DFT results

2H-aluminium nitride, N–Zr complex (N_i–Zr_Al), charge +1, spin 1/2, about C1 symmetry, nucleus: N with 1 N at 1.34 Å, 2 Al at 1.87 to 1.91 Å and 1 Zr at 2.16 Å, part of the defect, 1.34 Å from the atom with the most spin
functional: r2SCAN on HSE06 geometries
remark: the sign means little, as η is near 1
¹⁴N NQCC: -3.04 MHz

c-boron nitride, Mg–C complex (MgB–CN), charge -1, spin 1/2, about C3v symmetry, nucleus: N with 3 B at 1.50 Å and 1 Mg at 1.83 Å, 3.04 Å from the atom with the most spin, mean of 3 alike
functional: r2SCAN on HSE06 geometries
¹⁴N NQCC: -3.43 MHz
net unpaired spin inside the atomic Voronoi polyhedron: 0.013 electrons

hexagonal gallium mononitride, H–Li complex (H_i–Li_Ga), charge +1, spin 1, about Cs symmetry, nucleus: N with 3 Ga at 1.95 to 1.99 Å and 1 Li at 2.05 Å, with the most spin, mean of 2 alike
functional: r2SCAN on HSE06 geometries
¹⁴N NQCC: 2.65 MHz
net unpaired spin inside the atomic Voronoi polyhedron: 0.578 electrons